Computed values

L21 TbAg2In was studied in r2SCAN, where its Tb 5d PDOS per atom integrated over occupied states equals 2.4, its occupied Tb 5d band center relative to the Fermi level equals -2.33 eV, its Ag 4d PDOS per atom integrated over occupied states equals 9.7, its occupied Ag 4d band center relative to the Fermi level equals -5.20 eV, its In 5s PDOS per atom integrated over occupied states equals 1.2 and its occupied In 5s band center relative to the Fermi level equals -5.96 eV. Within r2SCAN, NiPdAgIn (space group F$\bar{4}$3m, cubic) is found to have an In 5s PDOS per atom integrated over occupied states of 1.2, an occupied In 5s band center relative to the Fermi level of -6.34 eV, an In 5p PDOS per atom integrated over occupied states of 2.4 and an occupied In 5p band center relative to the Fermi level of -3.50 eV. Within r2SCAN, Sc2Zr2BiSb (space group I4mm) is found to have a Bi 6p PDOS per atom integrated over occupied states of 3.9, an occupied Bi 6p band center relative to the Fermi level of -3.32 eV, a Sb 5s PDOS per atom integrated over occupied states of 1.5, an occupied Sb 5s band center relative to the Fermi level of -10.13 eV, a Sb 5p PDOS per atom integrated over occupied states of 3.9 and an occupied Sb 5p band center relative to the Fermi level of -3.43 eV. Within r2SCAN+rVV10, K$_{2}$LiCuCl$_{6}$ (space group P2$_{1}$/c, monoclinic) is found to have a K 3p PDOS per atom integrated over occupied states of 6.0, a VBM-referenced center of mass of the occupied K 3p partial DOS of -11.41 eV, a Cu 3d PDOS per atom integrated over occupied states of 9.3, a VBM-referenced center of mass of the occupied Cu 3d partial DOS of -2.71 eV, a Cl 3p PDOS per atom integrated over occupied states of 5.6 and a VBM-referenced center of mass of the occupied Cl 3p partial DOS of -1.60 eV. ThFeAsN (space group P4/nmm) was studied in r2SCAN, where its Th 6d PDOS per atom integrated over occupied states equals 1.9, its VBM-referenced center of mass of the occupied Th 6d partial DOS equals -3.47 eV, its Th 5f PDOS per atom integrated over occupied states equals 0.7, its VBM-referenced center of mass of the occupied Th 5f partial DOS equals -2.23 eV, its Fe 3d PDOS per atom integrated over occupied states equals 6.7 and its VBM-referenced center of mass of the occupied Fe 3d partial DOS equals -2.92 eV. CsAlP$_{2}$SeS$_{6}$ (space group C2, monoclinic) was studied in r2SCAN+rVV10, where its S 3p PDOS per atom integrated over occupied states equals 4.6 and its VBM-referenced center of mass of the occupied S 3p partial DOS equals -2.22 eV. Within r2SCAN, SrTa4O11 (space group P6322) is found to have a Ta 5d PDOS per atom integrated over occupied states of 2.3, a VBM-referenced center of mass of the occupied Ta 5d partial DOS of -3.60 eV, an O 2p PDOS per atom integrated over occupied states of 4.9 and a VBM-referenced center of mass of the occupied O 2p partial DOS of -2.21 eV. Within r2SCAN, Sc5InAl2 (space group I4/mcm) is found to have an Al 3p PDOS per atom integrated over occupied states of 2.7 and an occupied Al 3p band center relative to the Fermi level of -1.85 eV. Within r2SCAN, TlP4N7 (space group Pmn21) is found to have a N 2p PDOS per atom integrated over occupied states of 4.3 and a VBM-referenced center of mass of the occupied N 2p partial DOS of -4.18 eV. CoMn$_{5}$(PO$_{4}$)$_{6}$ (space group P1, triclinic) was studied in r2SCAN+U, where its O 2p PDOS per atom integrated over occupied states equals 5.1 and its VBM-referenced center of mass of the occupied O 2p partial DOS equals -3.82 eV. Within r2SCAN+rVV10, K2CeAg2Se4 (space group C2/m, #12) is found to have a K 3p PDOS per atom integrated over occupied states of 6.0, a VBM-referenced center of mass of the occupied K 3p partial DOS of -13.87 eV, an Ag 4d PDOS per atom integrated over occupied states of 9.8, a VBM-referenced center of mass of the occupied Ag 4d partial DOS of -3.87 eV, a Ce 5d PDOS per atom integrated over occupied states of 2.2 and a Ce 4f PDOS per atom integrated over occupied states of 1.1. Within r2SCAN, Mn3Pd2Au (space group P4/mmm) is found to have a Mn 3d PDOS per atom integrated over occupied states of 5.4, an occupied Mn 3d band center relative to the Fermi level of -3.76 eV, a Pd 4d PDOS per atom integrated over occupied states of 9.4, an occupied Pd 4d band center relative to the Fermi level of -3.70 eV, an Au 5d PDOS per atom integrated over occupied states of 9.7 and an occupied Au 5d band center relative to the Fermi level of -5.25 eV. Within r2SCAN, Ag2Au (space group C2/m) is found to have an Ag 4d PDOS per atom integrated over occupied states of 9.9, an occupied Ag 4d band center relative to the Fermi level of -4.68 eV, an Au 5d PDOS per atom integrated over occupied states of 9.8 and an occupied Au 5d band center relative to the Fermi level of -4.29 eV. Within r2SCAN, Au$_{8}$Ga (space group I4/mmm, tetragonal) is found to have an Au 5d PDOS per atom integrated over occupied states of 9.7, an occupied Au 5d band center relative to the Fermi level of -4.51 eV, a Ga 4s PDOS per atom integrated over occupied states of 1.5, an occupied Ga 4s band center relative to the Fermi level of -6.55 eV, a Ga 4p PDOS per atom integrated over occupied states of 2.4 and an occupied Ga 4p band center relative to the Fermi level of -4.47 eV. HfTiRu2 (space group Fm-3m) was studied in r2SCAN, where its Hf 5d PDOS per atom integrated over occupied states equals 2.9, its occupied Hf 5d band center relative to the Fermi level equals -3.22 eV, its Ti 3d PDOS per atom integrated over occupied states equals 2.7, its occupied Ti 3d band center relative to the Fermi level equals -2.68 eV, its Ru 4d PDOS per atom integrated over occupied states equals 7.4 and its occupied Ru 4d band center relative to the Fermi level equals -3.01 eV. MnPdPtAl (space group F-43m) was studied in r2SCAN, where its Al 3p PDOS per atom integrated over occupied states equals 2.4 and its occupied Al 3p band center relative to the Fermi level equals -4.18 eV. Within r2SCAN, ScMg5Ag6 (space group Immm) is found to have a Sc 3d PDOS per atom integrated over occupied states of 2.0, an occupied Sc 3d band center relative to the Fermi level of -1.91 eV, an Ag 4d PDOS per atom integrated over occupied states of 9.9 and an occupied Ag 4d band center relative to the Fermi level of -5.38 eV. Within r2SCAN, YCo$_{3}$P$_{2}$ (space group Pmmn, orthorhombic) is found to have an Y 4d PDOS per atom integrated over occupied states of 2.4, an occupied Y 4d band center relative to the Fermi level of -3.38 eV, a Co 3d PDOS per atom integrated over occupied states of 7.9, an occupied Co 3d band center relative to the Fermi level of -2.16 eV, a P 3p PDOS per atom integrated over occupied states of 3.7 and an occupied P 3p band center relative to the Fermi level of -5.11 eV. Within r2SCAN, Ti$_{8}$Nb (space group I4/mmm, tetragonal) is found to have a Ti 3d PDOS per atom integrated over occupied states of 2.9, an occupied Ti 3d band center relative to the Fermi level of -1.25 eV, a Nb 4d PDOS per atom integrated over occupied states of 4.6 and an occupied Nb 4d band center relative to the Fermi level of -1.68 eV. YAgP$_{2}$Se$_{6}$ (space group P$\bar{3}$1c, trigonal) was studied in r2SCAN+rVV10, where its Ag 4d PDOS per atom integrated over occupied states equals 9.9, its VBM-referenced center of mass of the occupied Ag 4d partial DOS equals -3.02 eV, its Y 4d PDOS per atom integrated over occupied states equals 1.8, its P 3p PDOS per atom integrated over occupied states equals 3.0, its Se 4p PDOS per atom integrated over occupied states equals 4.5 and its VBM-referenced center of mass of the occupied Se 4p partial DOS equals -2.52 eV. InGa3 (space group Cmcm) was studied in r2SCAN, where its In 5s PDOS per atom integrated over occupied states equals 1.3, its occupied In 5s band center relative to the Fermi level equals -4.13 eV, its In 5p PDOS per atom integrated over occupied states equals 1.4, its occupied In 5p band center relative to the Fermi level equals -4.44 eV, its Ga 4s PDOS per atom integrated over occupied states equals 1.2 and its occupied Ga 4s band center relative to the Fermi level equals -5.80 eV. Within r2SCAN, Cu$_{4}$Au$_{11}$Zn$_{9}$ (space group Cmmm, orthorhombic) is found to have a Cu 3d PDOS per atom integrated over occupied states of 9.8, an occupied Cu 3d band center relative to the Fermi level of -2.63 eV, an Au 5d PDOS per atom integrated over occupied states of 9.8, an occupied Au 5d band center relative to the Fermi level of -5.08 eV, a Zn 3d PDOS per atom integrated over occupied states of 10 and an occupied Zn 3d band center relative to the Fermi level of -7.85 eV. Within r2SCAN, Co$_{2}$CuGe$_{2}$ (space group Pmma, orthorhombic) is found to have a Ge 4p PDOS per atom integrated over occupied states of 2.9 and an occupied Ge 4p band center relative to the Fermi level of -4.31 eV. Zn$_{3}$Fe$_{3}$(AsO$_{4}$)$_{4}$ (space group P2$_{1}$/c, monoclinic) was studied in r2SCAN+U, where its Zn 3d PDOS per atom integrated over occupied states equals 9.9, its VBM-referenced center of mass of the occupied Zn 3d partial DOS equals -5.57 eV, its Fe 3d PDOS per atom integrated over occupied states equals 6.1, its VBM-referenced center of mass of the occupied Fe 3d partial DOS equals -3.58 eV, its As 4s PDOS per atom integrated over occupied states equals 0.5 and its VBM-referenced center of mass of the occupied As 4s partial DOS equals -10.28 eV. LaNi$_{3}$Rh$_{2}$ (space group Cmmm, orthorhombic) was studied in r2SCAN, where its La 5d PDOS per atom integrated over occupied states equals 2.3, its occupied La 5d band center relative to the Fermi level equals -2.70 eV, its La 4f PDOS per atom integrated over occupied states equals 0.2, its occupied La 4f band center relative to the Fermi level equals -1.74 eV, its Ni 3d PDOS per atom integrated over occupied states equals 8.8 and its occupied Ni 3d band center relative to the Fermi level equals -1.76 eV. C$_{11}$H$_{15}$N$_{5}$O$_{3}$S (space group P2$_{1}$, monoclinic) was studied in r2SCAN+rVV10, where its C 2p PDOS per atom integrated over occupied states equals 2.6, its VBM-referenced center of mass of the occupied C 2p partial DOS equals -5.65 eV, its H 1s PDOS per atom integrated over occupied states equals 0.6, its VBM-referenced center of mass of the occupied H 1s partial DOS equals -5.97 eV, its O 2p PDOS per atom integrated over occupied states equals 4.6 and its VBM-referenced center of mass of the occupied O 2p partial DOS equals -4.11 eV. C7H7ClO2S (space group P21/c) was studied in r2SCAN+rVV10, where its C 2p PDOS per atom integrated over occupied states equals 2.6, its VBM-referenced center of mass of the occupied C 2p partial DOS equals -5.47 eV, its H 1s PDOS per atom integrated over occupied states equals 0.7, its VBM-referenced center of mass of the occupied H 1s partial DOS equals -6.10 eV, its O 2p PDOS per atom integrated over occupied states equals 4.3 and its VBM-referenced center of mass of the occupied O 2p partial DOS equals -4.94 eV. BaPb(CO$_{3}$)$_{2}$ (space group C2/c, monoclinic) was studied in r2SCAN, where its C 2p PDOS per atom integrated over occupied states equals 1.4, its VBM-referenced center of mass of the occupied C 2p partial DOS equals -5.78 eV, its O 2p PDOS per atom integrated over occupied states equals 4.8 and its VBM-referenced center of mass of the occupied O 2p partial DOS equals -2.97 eV. C$_{36}$H$_{29}$N$_{3}$O$_{8}$ (space group P1, triclinic) was studied in r2SCAN+rVV10, where its C 2p PDOS per atom integrated over occupied states equals 2.7, its VBM-referenced center of mass of the occupied C 2p partial DOS equals -4.80 eV, its H 1s PDOS per atom integrated over occupied states equals 0.7, its VBM-referenced center of mass of the occupied H 1s partial DOS equals -5.15 eV, its O 2p PDOS per atom integrated over occupied states equals 4.5 and its VBM-referenced center of mass of the occupied O 2p partial DOS equals -3.56 eV. Within r2SCAN, Sc$_{2}$MgIr$_{3}$ (space group Cmmm, orthorhombic) is found to have a Sc 3d PDOS per atom integrated over occupied states of 1.9, an occupied Sc 3d band center relative to the Fermi level of -2.71 eV, an Ir 5d PDOS per atom integrated over occupied states of 8.2 and an occupied Ir 5d band center relative to the Fermi level of -2.56 eV. Zn$_{3}$InGa$_{3}$ (space group P6$_{3}$/mmc, hexagonal) was studied in r2SCAN, where its Zn 3d PDOS per atom integrated over occupied states equals 10, its occupied Zn 3d band center relative to the Fermi level equals -7.83 eV, its In 5s PDOS per atom integrated over occupied states equals 1.6, its occupied In 5s band center relative to the Fermi level equals -5.35 eV, its In 5p PDOS per atom integrated over occupied states equals 2.6 and its occupied In 5p band center relative to the Fermi level equals -3.50 eV. Within r2SCAN, BaInNbO$_{5}$ (space group C2/c, monoclinic) is found to have a Ba 5p PDOS per atom integrated over occupied states of 5.9, a VBM-referenced center of mass of the occupied Ba 5p partial DOS of -10.25 eV, an In 5s PDOS per atom integrated over occupied states of 0.5, a VBM-referenced center of mass of the occupied In 5s partial DOS of -4.85 eV, an In 5p PDOS per atom integrated over occupied states of 0.8 and a VBM-referenced center of mass of the occupied In 5p partial DOS of -2.87 eV.